| Formula | System | Theory | Remark | Result |
|---|---|---|---|---|
| bare W(110) slab | reaction [C2H5S]* + Hf(NMe2)4 → NMe2* + [C2H5S]Hf(NMe2)3 (Hf(NMe2)4 = tetrakis(dimethylamido)hafnium) at a full inhibitor layer of ethanethiol (bound by EtSH → C2H5S* + ½ H2; 6.1 per nm²), less one molecule per cell,, 1.48 nm² cell, gas at 10 Pa | transition-state theory on optB88-vdW//r2SCAN+rVV10 | not checked against measurements; from a constrained structure, not a true saddle; the final products' energy is unknown; with estimated vibrations | log10 of the net rate per site in s⁻¹, ignoring competing reactions (150 °C) -19.1; log10 of the net rate per site in s⁻¹, ignoring competing reactions (250 °C) -16.7; log10 of the net rate per site in s⁻¹, ignoring competing reactions (350 °C) -15.1 |
| amorphous Si3N4 film surface with NH2 and NH site densities of 4.3 and 4.3 nm⁻², respectively | reaction N-[C3H7Cl2Si]* + MoCl5 → N-MoCl4* + [C3H7Cl2Si]Cl at a full inhibitor layer of trichloro(propyl)silane (bound by Si(nPr)Cl3 + H* → SiC3H7Cl2* + HCl; 2.6 per nm²), less one molecule per cell,, 1.16 nm² cell, gas at 10 Pa | transition-state theory on optB88-vdW//r2SCAN+rVV10 | not checked against measurements; from a constrained structure, not a true saddle; its edge-sharing tetrahedra may be unusually reactive; one patch of a glass that a learned potential made; the separated products may be too high; the slab has a lower form; with estimated vibrations | log10 of the net rate per site in s⁻¹, ignoring competing reactions (250 °C) -18.6; log10 of the net rate per site in s⁻¹, ignoring competing reactions (400 °C) -14.9; log10 of the net rate per site in s⁻¹, ignoring competing reactions (550 °C) -12.5 |
| amorphous HfO2 film surface with an areal OH density of 6.7/nm² | reaction [C6H5S]* + HfCl4 → Cl* + [C6H5S]HfCl3 at a full inhibitor layer of benzenethiol (bound by PhSH + OH* → C6H5S* + H2O; 4.2 per nm²), less one molecule per cell,, 1.19 nm² cell, gas at 10 Pa | transition-state theory on ωB97M-V//r2SCAN+rVV10 | not checked against measurements; from a constrained structure, not a true saddle; in the adsorbed product the ligand only bridges to the surface; one patch of a glass that a learned potential made; the products lie above the transition state; with estimated vibrations | log10 of the net rate per site in s⁻¹, ignoring competing reactions (150 °C) 0.2; log10 of the net rate per site in s⁻¹, ignoring competing reactions (250 °C) 3.5; log10 of the net rate per site in s⁻¹, ignoring competing reactions (350 °C) 3.5 |
| amorphous SiO2 with 4.1 OH per nm² | reaction O-H* + RuCp2 → O-Ru(C5H5)* + CpH (RuCp2 = bis(cyclopentadienyl)ruthenium) at a full inhibitor layer of acetic acid (bound by AcOH + OH* → C2H3O2* + H2O; 3.4 per nm²), less one molecule per cell,, 1.45 nm² cell, gas at 10 Pa | transition-state theory on rev-vdW-DF2//r2SCAN+rVV10 | not checked against measurements; one patch of a glass that a learned potential made; the slab has a lower form; with estimated vibrations | log10 of the net rate per site in s⁻¹, ignoring competing reactions (150 °C) -20.7; log10 of the net rate per site in s⁻¹, ignoring competing reactions (250 °C) -16.9; log10 of the net rate per site in s⁻¹, ignoring competing reactions (350 °C) -14.3 |
| bare Co(0001) slab | reaction Zr(NMe2)4 → C8H23N4Zr* + H* (by C-H scission; Zr(NMe2)4 = tetrakis(dimethylamido)zirconium), 0.84 nm² cell, gas at 10 Pa | transition-state theory on r2SCAN+rVV10 | this method missed its lab check on sticking probabilities; assumes that the H is carried off; crowded by its periodic images; with estimated vibrations | log10 of the net rate per site in s⁻¹, ignoring competing reactions (150 °C) 4.2; log10 of the net rate per site in s⁻¹, ignoring competing reactions (250 °C) 4.1; log10 of the net rate per site in s⁻¹, ignoring competing reactions (350 °C) 4.1; log10 of the net rate per site in s⁻¹, ignoring competing reactions (450 °C) 4.1 |
| amorphous Al2O3 film surface with an areal OH density of 7.2/nm² | reaction O-H* + SiMe(NMe2)3 → O-SiMe(NMe2)2* + HNMe2 (SiMe(NMe2)3 = tris(dimethylamino)(methyl)silane), 1.11 nm² cell, gas at 10 Pa | transition-state theory on optB88-vdW//r2SCAN+rVV10 | r2SCAN+rVV10 missed its lab check on sticking probabilities; a higher saddle may lie on the way; one patch of a glass that a learned potential made; the slab has a lower form | log10 of the net rate per site in s⁻¹, ignoring competing reactions (150 °C) -1.4; log10 of the net rate per site in s⁻¹, ignoring competing reactions (250 °C) -2.2; log10 of the net rate per site in s⁻¹, ignoring competing reactions (350 °C) -2.7; log10 of the net rate per site in s⁻¹, ignoring competing reactions (450 °C) -3.1 |
| bare Mo(110) slab | reaction SiH3(NiPr2) → SiH2(NiPr2)* + H* (SiH3(NiPr2) = (diisopropylamino)silane) at a full inhibitor layer of butanethiol (bound by BuSH → C4H9S* + ½ H2; 5.9 per nm²), less one molecule per cell,, 1.54 nm² cell, gas at 10 Pa | transition-state theory on rev-vdW-DF2//r2SCAN+rVV10 | not checked against measurements; from a constrained structure, not a true saddle; other bonds change too; the top may be a constrained point on the way into the layer; with estimated vibrations | log10 of the net rate per site in s⁻¹, ignoring competing reactions (150 °C) -14.2; log10 of the net rate per site in s⁻¹, ignoring competing reactions (250 °C) -11.8; log10 of the net rate per site in s⁻¹, ignoring competing reactions (350 °C) -10.1 |
| clean TiN(100) surface | reaction [C6H6N]* + Zr(NMe2)4 → NMe2* + [C6H6N]Zr(NMe2)3 (Zr(NMe2)4 = tetrakis(dimethylamido)zirconium) at a full inhibitor layer of aniline (bound by aniline → C6H6N* + ½ H2; 4.5 per nm²), 1.78 nm² cell, gas at 10 Pa | transition-state theory on rev-vdW-DF2//r2SCAN+rVV10 | not checked against measurements; from a constrained structure, not a true saddle; its electronic state is in doubt; the final products' energy is unknown; with estimated vibrations | log10 of the net rate per site in s⁻¹, ignoring competing reactions (150 °C) -53.3; log10 of the net rate per site in s⁻¹, ignoring competing reactions (250 °C) -44.6; log10 of the net rate per site in s⁻¹, ignoring competing reactions (350 °C) -38.6 |
| disordered RuO2 layer on Ru(0001), with 3.8 OH per nm² (a model of ruthenium's native oxide) | reaction BuSH → SBu* + H* (by S-H scission; BuSH = butanethiol), 1.57 nm² cell, gas at 10 Pa | transition-state theory on r2SCAN+rVV10 | this method missed its lab check on sticking probabilities; one patch of a glass that a learned potential made; the product can fall back, so it assumes a further step that takes 1 s | log10 of the net rate per site in s⁻¹, ignoring competing reactions (150 °C) -1.3; log10 of the net rate per site in s⁻¹, ignoring competing reactions (250 °C) -1.1; log10 of the net rate per site in s⁻¹, ignoring competing reactions (350 °C) -2.0; log10 of the net rate per site in s⁻¹, ignoring competing reactions (450 °C) -3.7 |
| amorphous Ta2O5 film surface with an areal OH density of 4.7/nm² | reaction O-H* + Mo(NtBu)2(NMe2)2 → O-Mo(NtBu)(NHtBu)(NMe2)2* (Mo(NtBu)2(NMe2)2 = bis(tert-butylimido)bis(dimethylamido)molybdenum), 1.27 nm² cell, gas at 10 Pa | transition-state theory on ωB97M-V//r2SCAN+rVV10 | r2SCAN+rVV10 missed its lab check on sticking probabilities; a lower, reacted state exists; crowded by its periodic images; one patch of a glass that a learned potential made; the product can fall back, so it assumes a further step that takes 1 s; the slab has a lower form; with estimated vibrations | log10 of the net rate per site in s⁻¹, ignoring competing reactions (150 °C) -2.0; log10 of the net rate per site in s⁻¹, ignoring competing reactions (250 °C) -1.7; log10 of the net rate per site in s⁻¹, ignoring competing reactions (350 °C) -3.7; log10 of the net rate per site in s⁻¹, ignoring competing reactions (450 °C) -5.6 |
| amorphous TiO2 with 4.1 OH per nm², carrying the product of O-H* + MoF6 → O-MoF5* + HF (with that O pulled off the surface in the product's settled form) | reaction MoOF5* + H2 → MoHF5(OH)*, 1.46 nm² cell, gas at 10 Pa | transition-state theory on optB88-vdW//r2SCAN+rVV10 | not checked against measurements; one patch of a glass that a learned potential made; the precursor's own reaction is doubtful; the product can fall back, so it assumes a further step that takes 1 s; the reference surface relaxed to a lower form; with estimated vibrations | log10 of the net rate per site in s⁻¹, ignoring competing reactions (150 °C) -24.4; log10 of the net rate per site in s⁻¹, ignoring competing reactions (250 °C) -21.8; log10 of the net rate per site in s⁻¹, ignoring competing reactions (350 °C) -20.1; log10 of the net rate per site in s⁻¹, ignoring competing reactions (450 °C) -18.9 |
| bare Ru(0001) slab | reaction Ru(EtCp)2 → C14H17Ru* + H* (by C-H scission; Ru(EtCp)2 = bis(ethylcyclopentadienyl)ruthenium) at a full inhibitor layer of pentanenitrile (bound by BuCN → C5H8N* + ½ H2; 2.5 per nm²), 1.57 nm² cell, gas at 10 Pa | transition-state theory on rev-vdW-DF2//r2SCAN+rVV10 | not checked against measurements; an unconfirmed saddle; assumes that the H is carried off; with estimated vibrations | log10 of the net rate per site in s⁻¹, ignoring competing reactions (150 °C) -1.8; log10 of the net rate per site in s⁻¹, ignoring competing reactions (250 °C) -1.8; log10 of the net rate per site in s⁻¹, ignoring competing reactions (350 °C) -1.7 |
| hydroxylated monoclinic ZrO2(-111) with 4.5 bridging OH nm⁻² | reaction C6H11* + H2O → C6H12O + H* at a full inhibitor layer of 3-hexyne (bound by hexyne + H* → C6H11*; 3.0 per nm²), 1.33 nm² cell, gas at 10 Pa | transition-state theory on r2SCAN+rVV10 | this method missed its lab check on layers' densities and losses; a higher saddle may lie on the way; with estimated vibrations | log10 of the net rate per site in s⁻¹, ignoring competing reactions (150 °C) -19.2; log10 of the net rate per site in s⁻¹, ignoring competing reactions (250 °C) -14.1; log10 of the net rate per site in s⁻¹, ignoring competing reactions (350 °C) -11.7; log10 of the net rate per site in s⁻¹, ignoring competing reactions (450 °C) -10.0 |
| AlN(0001), with NH2 on three in four of the top Al atoms and NH3 on the rest, carrying the product of N-H* + Ru(EtCp)2 → N-Ru(EtCp)* + EtCpH | reaction Ru(EtCp)* + H2 → RuH* + EtCpH, 1.00 nm² cell, gas at 10 Pa | transition-state theory on HSE06-D3(BJ)//r2SCAN+rVV10 | not checked against measurements; a higher saddle may lie on the way; a structure isn't fully relaxed; the polar slab has an unscreened field; the precursor's own reaction is doubtful; the product can fall back, so it assumes a further step that takes 1 s; the reference surface relaxed to a lower form | log10 of the net rate per site in s⁻¹, ignoring competing reactions (150 °C) -23.7; log10 of the net rate per site in s⁻¹, ignoring competing reactions (250 °C) -21.2; log10 of the net rate per site in s⁻¹, ignoring competing reactions (350 °C) -17.5; log10 of the net rate per site in s⁻¹, ignoring competing reactions (450 °C) -14.0 |
| bare Pt(111) | reaction [C4H9S]* + MoO2Cl2 → Cl* + [C4H9S]MoO2Cl at a full inhibitor layer of butanethiol (bound by BuSH → C4H9S* + ½ H2; 5.4 per nm²), less one molecule per cell,, 1.67 nm² cell, gas at 10 Pa | transition-state theory on rev-vdW-DF2//r2SCAN+rVV10 | not checked against measurements; from a constrained structure, not a true saddle; the adsorbed precursor is ionized, so this holds only at about one per cell; the products lie above the transition state; the separated products may be too high; the top may be a constrained point on the way into the layer; with estimated vibrations | log10 of the net rate per site in s⁻¹, ignoring competing reactions (250 °C) -7.0; log10 of the net rate per site in s⁻¹, ignoring competing reactions (400 °C) -4.2; log10 of the net rate per site in s⁻¹, ignoring competing reactions (550 °C) -2.5 |
| bare Cu(111) slab | reaction Hf(NMe2)4 → C8H23HfN4* + H* (by C-H scission; Hf(NMe2)4 = tetrakis(dimethylamido)hafnium) at a full inhibitor layer of methanethiol (bound by MeSH → CH3S* + ½ H2; 6.1 per nm²), less one molecule per cell,, 1.48 nm² cell, gas at 10 Pa | transition-state theory on r2SCAN+rVV10 | not checked against measurements; a product has no bond to the surface, and might desorb; assumes that the H is carried off; the inhibitors move aside, over an unknown barrier; with estimated vibrations | log10 of the net rate per site in s⁻¹, ignoring competing reactions (150 °C) -7.2; log10 of the net rate per site in s⁻¹, ignoring competing reactions (250 °C) -6.8; log10 of the net rate per site in s⁻¹, ignoring competing reactions (350 °C) -6.6 |
| OH-covered Cu2O(100) (5.6 bridging OH per nm²), a model for native Cu oxide | reaction HfCl4 → HfCl3* + Cl* at a full inhibitor layer of butylphosphonic acid (bound by BuPO3H2 + OH* → PC4H10O3* + H2O; 5.6 per nm²), 1.43 nm² cell, gas at 10 Pa | transition-state theory on HSE06-D3(BJ)//r2SCAN+rVV10 | not checked against measurements; a surface atom is drawn up, over an unknown barrier; from a constrained structure, not a true saddle; the final products' energy is unknown; with estimated vibrations | log10 of the net rate per site in s⁻¹, ignoring competing reactions (150 °C) -67.0; log10 of the net rate per site in s⁻¹, ignoring competing reactions (250 °C) -54.2; log10 of the net rate per site in s⁻¹, ignoring competing reactions (350 °C) -45.5 |
| clean C54-TiSi2(001) | reaction MoO2Cl2 → MoO2Cl* + Cl* at a full inhibitor layer of 3-hexyne (bound by hexyne → C6H9* + H*; 2.6 per nm²), less one molecule per cell,, 1.57 nm² cell, gas at 10 Pa | transition-state theory on rev-vdW-DF2//r2SCAN+rVV10 | not checked against measurements; its electronic state is in doubt; the product can fall back, so it assumes a further step that takes 1 s; the slab has a lower form; with estimated vibrations | log10 of the net rate per site in s⁻¹, ignoring competing reactions (250 °C) -9.1; log10 of the net rate per site in s⁻¹, ignoring competing reactions (400 °C) -7.1; log10 of the net rate per site in s⁻¹, ignoring competing reactions (550 °C) -5.8 |